| crystal | symmetry | case | functional | remark | result |
|---|---|---|---|---|---|
| BaCaCdSb2 | Cmc21 | - | r2SCAN+rVV10 | without LO-TO splitting | highest phonon wavenumber at q = 0 (without LO–TO splitting) 219 cm⁻¹ |
| BaYAgS₃ | #63 | at 600 K | DFT (r2SCAN) | - | median heat-carrier speed in the least thermally conductive direction 1.7 km s⁻¹; median τ of heat-carrying phonons along the direction of lowest κ 8.3 ps |
| UPtGa | #189 | - | DFT (r2SCAN) | - | √⟨u_c²⟩ of U at 298 K 0.072 Å; √⟨u_⊥c²⟩ of U at 298 K 0.076 Å; √⟨u_c²⟩ of Pt at 298 K 0.073 Å; √⟨u_⊥c²⟩ of Pt at 298 K 0.083 Å; √⟨u_c²⟩ of Ga at 298 K 0.079 Å; √⟨u_⊥c²⟩ of Ga at 298 K 0.084 Å |
| Bi₂O₂(SO₄) | #15 | p-type transport | HSE06 with spin–orbit coupling | - | thermoelectric power (TEP) at 900 K with doping of 1e+18 per cubic centimetre 740 μV/K; thermoelectric power (TEP) at 900 K with doping of 1e+19 per cubic centimetre 541 μV/K; thermoelectric power (TEP) at 900 K with doping of 1e+20 per cubic centimetre 344 μV/K; thermoelectric power (TEP) at 900 K with doping of 1e+21 per cubic centimetre 156 μV/K |
| CaV₅O₇ | #14 | - | r2SCAN+U | - | spontaneous polarization Ps 0.0 μC/cm² |
| BaGa₂As₂O₇ | #155 | p-type transport | r2SCAN with spin–orbit coupling | - | thermoelectric power (TEP) at 300 K with doping of 1e+18 per cubic centimetre 758 μV/K; thermoelectric power (TEP) at 300 K with doping of 1e+19 per cubic centimetre 560 μV/K; thermoelectric power (TEP) at 300 K with doping of 1e+20 per cubic centimetre 366 μV/K; thermoelectric power (TEP) at 300 K with doping of 1e+21 per cubic centimetre 189 μV/K |
| rhombohedral gallium trifluoride | - | at 600 K | DFT (r2SCAN) | - | κL ∥ a (within one 100 nm grain) 4.2 W m⁻¹ K⁻¹; phonon thermal conductivity in the b direction inside one 100 nm grain 4.2 W m⁻¹ K⁻¹; κL along c in a single 100 nm grain 5.7 W m⁻¹ K⁻¹ |
| PtTiO₄ | #109 | - | DFT (r2SCAN) | signs depend on the cell's orientation | piezoelectric strain constant d15 2.8 pC/N; piezoelectric strain constant d31 0.2 pC/N; piezoelectric strain constant d33 -1.3 pC/N |
| Sr₃Ce₂PaN₆ | #12 | - | DFT (r2SCAN) | - | square root of the per-axis mean-square displacement (MSD) of Sr at 0 K 0.040 Å; square root of the per-axis mean-square displacement (MSD) of Ce at 0 K 0.032 Å; square root of the per-axis mean-square displacement (MSD) of Pa at 0 K 0.025 Å; square root of the per-axis mean-square displacement (MSD) of N at 0 K 0.064 Å |
| ordered CdTe₀.₂₅Se₀.₂₅S₀.₅ | #121 | p-type transport | r2SCAN with spin–orbit coupling | The undoped crystal's own electrons and holes change the coefficient by 10 μV/K or more up to 10¹⁸ per cm³ at 900 K, and the second set's often at heavier doping and lower temperature too. Those values hang on the gap, and on giving electrons and holes the same relaxation time. r2SCAN usually makes a gap too narrow. HSE06 gives these bands a gap of 1.44 eV | thermoelectric power (TEP) at 300 K with doping of 1e+18 per cubic centimetre 454 μV/K; thermoelectric power (TEP) at 300 K with doping of 1e+19 per cubic centimetre 272 μV/K; thermoelectric power (TEP) at 300 K with doping of 1e+20 per cubic centimetre 140 μV/K; thermoelectric power (TEP) at 300 K with doping of 1e+21 per cubic centimetre 53 μV/K |
| ordered Mg₀.₇₅Zn₀.₂₅S | #215 | p-type transport | HSE06 with spin–orbit coupling | - | thermoelectric power (TEP) at 900 K with doping of 1e+18 per cubic centimetre 811 μV/K; thermoelectric power (TEP) at 900 K with doping of 1e+19 per cubic centimetre 613 μV/K; thermoelectric power (TEP) at 900 K with doping of 1e+20 per cubic centimetre 416 μV/K; thermoelectric power (TEP) at 900 K with doping of 1e+21 per cubic centimetre 223 μV/K |
| GaSiTe | #166 | - | r2SCAN with spin–orbit coupling | The undoped crystal's own electrons and holes change the coefficient by 10 μV/K or more up to 10¹⁸ per cm³ at 900 K, and the second set's often at heavier doping and lower temperature too. Those values hang on the gap, and on giving electrons and holes the same relaxation time. r2SCAN usually makes a gap too narrow. HSE06 gives these bands a gap of 1.08 eV | a-axis electrical conductivity per relaxation time σ/τ of the undoped material at 600 K 0.0036 ×10¹⁸ per Ω m s; a-axis electrical conductivity per relaxation time σ/τ of the undoped material at 900 K 0.076 ×10¹⁸ per Ω m s; intrinsic σ/τ along c at 600 K 0.0070 ×10¹⁸ per Ω m s; intrinsic σ/τ along c at 900 K 0.13 ×10¹⁸ per Ω m s |
| technetium dioxide | #14 | - | DFT (r2SCAN) | - | percent expansion of the a axis for 1% volume expansion 0.53; percentage b-axis strain at 1% volumetric strain -0.01; % change in c per 1% change in cell volume 0.50 |
| IrSb3 | Im-3 | - | r2SCAN with spin–orbit coupling | The undoped crystal's own electrons and holes change the coefficient by 10 μV/K or more up to 10¹⁸ per cm³ at 600 K and up to 10¹⁸ at 900 K, and the second set's often at heavier doping and lower temperature too. Those values hang on the gap, and on giving electrons and holes the same relaxation time. HSE06 gives these bands a gap of 0.70 eV | undoped conductivity σ divided by scattering time τ at 300 K 0.00054 ×10¹⁸ per Ω m s; undoped conductivity σ divided by scattering time τ at 600 K 0.058 ×10¹⁸ per Ω m s; undoped conductivity σ divided by scattering time τ at 900 K 0.39 ×10¹⁸ per Ω m s |
| LaMg₃ | #225 | - | DFT (r2SCAN) | - | temperature coefficient of resistance (TCR) at 300 K 0.36 % per K; resistivity ρ at T = 77 K 3.5 uOhm cm; resistivity of a 8 nm nanowire along the most favorable of the three axes at 300 K 38 uOhm cm; current-weighted electron mean free path at 300 K 9.0 nm; τ_Drude (300 K) 14 fs; electronic part of the thermal conductivity at 300 K derived from the electrical resistivity via the W–F law 37 W m⁻¹ K⁻¹ |
| strontium zinc oxysulfide | #186 | - | DFT (r2SCAN) | - | nearest-neighbour Zn–O distance 1.89 Å; nearest-neighbour Sr–O distance 2.39 Å; nearest-neighbour Zn–S distance 2.41 Å |
| CdZn₂Te₃ | #9 | - | r2SCAN and r2SCAN+rVV10 | - | ε∞ 7.76; ionic dielectric constant ε_ion 2.72; refractive index (RI) 2.79; optical anisotropy Δn 0.013; normal-incidence reflectance below the band gap 0.222; electronic polarisability 29.9 Å³ per formula unit |
| ordered AgGaSe₁.₅S₀.₅ | #5 | - | DFT (r2SCAN) | signs depend on the cell's orientation | electro-optical coefficient r41 -2.17 pm/V; electro-optical coefficient r22 0.21 pm/V |
| rhombohedral perovskite LaCuO₃ | - | at 300 K | DFT (r2SCAN) | - | frequency at 50% cumulative lattice thermal conductivity 113 cm⁻¹; frequency at 90% cumulative lattice thermal conductivity 476 cm⁻¹ |
| half-Heusler ZrNiGe | - | negative charge carriers (e⁻) | r2SCAN with spin–orbit coupling | The undoped crystal's own electrons and holes change the coefficient by 10 μV/K or more up to 10¹⁸ per cm³ at 600 K and up to 10¹⁹ at 900 K, and the second set's often at heavier doping and lower temperature too. Those values hang on the gap, and on giving electrons and holes the same relaxation time. HSE06 gives these bands a gap of 0.82 eV | thermoelectric power (TEP) at 300 K with doping of 1e+18 per cubic centimetre -587 μV/K; thermoelectric power (TEP) at 300 K with doping of 1e+19 per cubic centimetre -389 μV/K; thermoelectric power (TEP) at 300 K with doping of 1e+20 per cubic centimetre -199 μV/K; thermoelectric power (TEP) at 300 K with doping of 1e+21 per cubic centimetre -58 μV/K |
| Ag₃SiF₇ | #8 | - | DFT (r2SCAN) | signs depend on the cell's orientation | SHG coefficient d33 3.39 pm/V; SHG coefficient d13 -2.90 pm/V; SHG coefficient d12 1.01 pm/V; SHG coefficient d11 -1.00 pm/V; SHG coefficient d31 0.35 pm/V; SHG coefficient d32 -0.21 pm/V |
| terbium orthophosphate | #141 | at 300 K | DFT (r2SCAN) | - | 3rd-order/2nd-order force ratio in percent for thermal displacements with classical statistics 13; 100 × τ_4ph⁻¹/τ_total⁻¹ for heat-carrying modes 5; percentage contribution of tunneling to thermal conductivity 1 |
| trirutile iron tellurate | - | Fe 2p3/2 core electrons | hybrid DFT (HSE06) | - | binding energy EB (E_VBM = 0) 706.88 eV |
| BiSbTe₃ | #10 | - | HSE06 with spin–orbit coupling | - | undoped conductivity-to-relaxation-time ratio in the third most conductive principal direction at 300 K 0.11 ×10¹⁸ per Ω m s; undoped conductivity-to-relaxation-time ratio in the third most conductive principal direction at 600 K 0.88 ×10¹⁸ per Ω m s; undoped conductivity-to-relaxation-time ratio in the third most conductive principal direction at 900 K 2.1 ×10¹⁸ per Ω m s |